Simulation summary

CoNiSi (Pnma), (110) surface, 7.3 Å film by DFT (r2SCAN) → E_surf 2.2 J/m²
Mo3Cr (P4/mmm), (110) surface, 6.5 Å film by vdW-DF3-opt2 (remark: doubtful: it includes the strain energy of another functional's geometry) → E_surf 3.2 J/m²
LaRhGa (P63/mmc), (11-20) surface, 4.4 Å film by SOGGA (remark: doubtful: it includes the strain energy of another functional's geometry) → E_surf 1.2 J/m²
RhNi4 (I4/m), (110) facet, 4.0 Å film by hybrid DFT (HSE06) (remark: doubtful: it includes the strain energy of another functional's geometry) → E_surf 1.8 J/m²
IrGe4 (Ccce), (001) facet, 5.7 Å film by optB88-vdW (remark: doubtful: it includes the strain energy of another functional's geometry) → E_surf 1.0 J/m²
Hg2Zn2S3Se (Cm), (010) facet, 10.0 Å film by SevenNet-0 (machine-learned potential) → E_surf 0.2 J/m²
SrIrCoSi2 (I-4m2), (100) facet, 4.0 Å film by SevenNet-0 (machine-learned potential) → E_surf 1.2 J/m²
HfRhCuZn (F-43m), (110) facet, 10.9 Å film by r2SCAN+SOC (remark: doubtful: it includes the strain energy of another functional's geometry) → E_surf 1.7 J/m²